Crystal & Space group & System & Method & Result \\
\hline
ZnCl$_2$ & - & two-dimensional (2D) nanosheet, both in-plane lattice constants changed by +2% & PET-MAD-S 1.6 (machine-learned potential) & wavenumber of the lowest-lying optical phonon at the Brillouin zone centre (negative if imaginary) 120.0 cm⁻¹ \\
ZrTaC$_2$ & P4/mmm, tetragonal & - & SevenNet-0 (machine-learned potential) & bulk modulus 300 GPa \\